Calculated properties

compound  case  functional  remark  C 1s CLS vs. the C site with one N and 3 H as bonded neighbours in gas-phase TDMAHf [eV]  C 1s BE shift due to initial-state effects, relative to C with bonds to 3 H and N in Hf(NMe2)4 vapor [eV]  C 1s binding-energy shift due to final-state effects, relative to carbon bonded to 3 H and N in gaseous tetrakis(dimethylamido)hafnium [eV]
hydroxylated monoclinic HfO2(-111), with 2.3 terminal OH and 2.3 bridging OH per nm²  C atom (in C6H18HfN3O3; bonded to 2 H, N and O) of the adsorbed product of the step O-Hf(NMe2)3* + O3 → O-Hf(NMe2)2(NMeCH2-OOOH)* (earlier: Hf(NMe2)4 binds at O-H and loses NMe2 as HNMe2), coverage 0.76 per nm²  r2SCAN ΔSCF on r2SCAN+rVV10 geometries  not checked against measurements; the product may have lower forms  0.75  1.96  -1.21